Compound; Space group; Case; Functional; Atomic volume [A^3/atom]
ZrReSe₄; P6̄m2; uniaxial strain ε = +2.4% along [112̄0]; PBE+D3(BJ); 22